DFT results

SrMgAl<sub>4</sub> (space group No. 164), Cd substitutional on Mg (CdMg), site fraction 1/9
functional: r2SCAN
remark: doubtful
substitution energy: 0.47 eV

Cu<sub>2</sub>ZrTe<sub>3</sub> (space group No. 12), P substitutional on Te (PTe) (next to 2 Cu and 2 Zr), site fraction 1/12
functional: LDA
remark: doubtful: it includes the strain energy of another functional's geometry
substitution energy: 0.51 eV

FeP<sub>4</sub>, film, in (110) orientation,, ~9 Å thick, outermost P replaced by Sb
functional: HSE12
calculated band gap: 1.54 eV

Ba<sub>5</sub>Ga (space group No. 123), (1 1 0) face, thickness t = 8.8 Å
functional: LDA
remark: doubtful: it includes the strain energy of another functional's geometry
surface energy: 0.59 J/m²

Pt<sub>9</sub>InSn<sub>2</sub> (space group No. 123), neutral antisite Pt on the Sn sublattice (PtSn), periodic cell with 24 atoms
functional: HSE06
density of states within about 0.4 eV of the Fermi level: 0.610 states/eV per atom

SrIrCoSi2 (space group I-4m2), (100) surface, 8.0 Å film
functional: r2SCAN
mean distance to the nearest neighbour: 2.425 Å
distance between the film's outermost nuclei: 6.704 Å
shortest distance between two atoms: 2.188 Å

Te<sub>2</sub>Se (space group No. 160)
functional: r2SCAN+D3(BJ)
energy of formation: 0.05 eV per atom

MgAgInSe3 (space group Cm), (010) surface, 6.4 Å film
functional: r2SCAN
ionization potential: 5.72 eV

ZrTeS4, Nb substituting for Te in a sheet, 1 in 6
functional: HSE06
remark: doubtful: it includes the strain energy of another functional's geometry
substitution energy: -3.45 eV

SrMg<sub>11</sub>Ni (space group No. 12)
functional: PBEsol
density of states within about 0.4 eV of the Fermi level: 0.548 states/eV per atom

Ti<sub>2</sub>ZrMoTe<sub>8</sub>, neutral Ti vacancy defect (VTi) in a sheet, periodic cell with 24 atoms
functional: HSE06
remark: not the ground state; doubtful: this k-mesh is coarse for a metal
work function: 5.42 eV

PtAgBi<sub>2</sub> (space group No. 164), (10-10) face, thickness t = 11.5 Å
functional: r2SCAN+SOC
density of states within about 0.2 eV of the Fermi level: 0.418 states/eV per atom

TiTe<sub>3</sub> (space group No. 11)
functional: LDA
calculated band gap: 0.00 eV

gamma-PbGe<sub>4</sub>O<sub>9</sub>, neutral antisite Pb on the Ge sublattice (PbGe) (site 2 of 3), relative to the pure elements, supercell of 28 atoms
functional: r2SCAN+rVV10
defect formation energy: 3.44 eV

Ba<sub>3</sub>Al<sub>5</sub> (space group No. 194), neutral Ba vacancy defect (VBa) (14-fold site), supercell of 32 atoms, under aluminum-rich conditions
functional: r2SCAN+D3(BJ)
defect formation energy: 1.66 eV

Ta<sub>2</sub>CoAl<sub>3</sub> (space group No. 166), W substitutional on Ta (WTa), site fraction 1/8
functional: AM05
substitution energy: 0.39 eV